Simulation summary

With rev-vdW-DF2, we obtain for SiBrCH₃* on Mo(110) (remark: some starts fell apart, so it may be short-lived) a shortest C–Mo bond length between adsorbate and surface of 2.70 Å, a shortest H–Mo bond length between adsorbate and surface of 2.17 Å, a shortest Si–Mo bond length between adsorbate and surface of 2.47 Å, a longest intra-adsorbate C-H bond length of 1.14 Å, a C–Si bond length in the adsorbate of 1.92 Å and a Si–Br bond length in the adsorbate of 2.30 Å.